Calculated properties

| Formula | Symmetry | Case | Theory | Result |
|---|---|---|---|---|
| AlBiO3 | Pmm2, #25 | - | DFT (PBE) | volume 12.9 A^3/atom |
| AlB3N2P2 | Cm, #8 | - | rev-vdW-DF2 | volume 10.1 A^3/atom |
| AlFeO3 | R32, #155 | at 6 GPa | HSE03 | calculated VBM–CBM gap 3.63 eV |
| ordered Mo0.75W0.25S2 | Imm2, #44 | uniaxial strain ∥ [001]: +1.5% | DFT (PBE) | calculated minimum direct energy gap 1.505 eV |
| AuBiTe2 | P3m1, #156 | - | DFT (PBE) | DOS near EF (about ±0.2 eV) 0.277 states/eV per atom; mean Fermi speed 4.164 10⁵ m/s |
| AgH2LiO2 | Pm, #6 | at 12 GPa | DFT (PBEsol) | a 3.301 Å; unit-cell parameter b 3.214 Å; lattice parameter c 4.867 Å; density ρ 4.978 g cm⁻³; mean distance to the closest neighbouring atom 1.351 Å; shortest Li–neighbor distance in the first coordination shell 1.864 Å |
| Ga3PAs2 | P3m1 | - | DFT-LDA | average electron effective mass 0.06 m_e |
| Mo3NbS8 | P-6m2, #187 | +3% equibiaxial strain in (0001) | PBE+D3(BJ) | volume 18.5 A^3/atom |